With r2SCAN+U, we obtain for SrVO₃ in I4/mcm a magnetic moment of 0.00 μB per atom.
Calculations on K₄CuP₂S₈ in P1̄ with r2SCAN+rVV10 yield a magnetic moment of 0.00 μB per atom.
With DFT (r2SCAN), we obtain for Sc₂Ag in I4/mmm a magnetic moment of 0.56 μB per atom.
Calculations on MnSnS₃ in Pnma with r2SCAN+rVV10 yield a magnetic moment of 0.60 μB per atom.
With DFT (r2SCAN), we obtain for Rb3Ba2RuO6 in C2/m a magnetic moment of 0.00 μB per atom.
Calculations on Ni₇Pt₅ in P1 with DFT (r2SCAN) yield a magnetic moment of 0.64 μB per atom.
With r2SCAN+U, we obtain for FrCuNiF6 in Imma a magnetic moment of 0.00 μB per atom.
With r2SCAN+U+rVV10, we obtain for CsCdCo₂Cl₈ in P1̄ a magnetic moment of 0.00 μB per atom.
With DFT (r2SCAN), we obtain for SrMnRuAs₂ in I4̄m2 a magnetic moment of 0.00 μB per atom.
Calculations on Ba₄CoI₂O₁₂ in R3̄m with DFT (r2SCAN) yield a magnetic moment of 0.00 μB per atom.
With r2SCAN+U, we obtain for AgNiO(AsO₄) in P1̄ a magnetic moment of 0.00 μB per atom.
Calculations on LiGe2MoO6 in C2/c with r2SCAN+U yield a magnetic moment of 0.00 μB per atom.
With DFT (r2SCAN), we obtain for Cu₃NiCr₈Se₁₆ in R3m a magnetic moment of 0.72 μB per atom.
Calculations on K₃Cu₂HgF₉ in C2 with r2SCAN+U yield a magnetic moment of 0.00 μB per atom.
With DFT (r2SCAN), we obtain for VPd₅Cu₄ in Pmma a magnetic moment of 0.00 μB per atom.
With DFT (r2SCAN), we obtain for KYb₂F₇ in Cmmm a magnetic moment of 0.20 μB per atom.
With DFT (r2SCAN), we obtain for Li₂OsO₄ in P1̄ a magnetic moment of 0.00 μB per atom.
Calculations on Ba₄TaAs₄ in P4₂/nmc with r2SCAN+rVV10 yield a magnetic moment of 0.11 μB per atom.
With DFT (r2SCAN), we obtain for Gd₂Co₂Br in P6̄m2 a magnetic moment of 2.55 μB per atom.
Calculations on YNbGe in P4/nmm with DFT (r2SCAN) yield a magnetic moment of 0.23 μB per atom.
With r2SCAN+rVV10, we obtain for K6CrP4 in P63mc a magnetic moment of 0.00 μB per atom.
With r2SCAN+rVV10, we obtain for K7Fe4Te8 in Cc a magnetic moment of 0.37 μB per atom.
With DFT (r2SCAN), we obtain for Fr₂KRuF₆ in Fm3̄m a magnetic moment of 0.10 μB per atom.
With r2SCAN+U, we obtain for dititanium trioxide (Ti₂O₃) in C2/m a magnetic moment of 0.00 μB per atom.